Computed values

With r²SCAN, we obtain for the Zr4AsTe5 (001) surface in #12 a surface energy σ of 0.3 J/m2.
Calculations on Ca5Si2N6 in #15 with r²SCAN yield a κ_L along a at 300 K (BTE, r2SCAN) of 2.87 W/mK, a lattice thermal conductivity along the b axis at 300 K (BTE, r2SCAN) of 2.22 W/mK, a phonon thermal conductivity along the c axis at 300 K from r2SCAN Boltzmann transport calculations of 2.24 W/mK, a phonon mean free path at 50% cumulative lattice thermal conductivity at 300 K (BTE, r2SCAN) of 4.2 nm, an isotopically pure average lattice thermal conductivity at 300 K (r2SCAN, BTE) of 2.45 W/mK and a four-phonon scattering fraction for heat-carrying modes at 300 K from the Boltzmann transport equation with r2SCAN of 18.7 %.
Calculations on pyrite-type zinc diselenide with HSEsol yield a heat of formation of -0.5 eV atom⁻¹.
With r²SCAN, we obtain for Zn2Al2S5 in C2 a modulus of rigidity of 30 GPa and a tensile modulus of 75 GPa.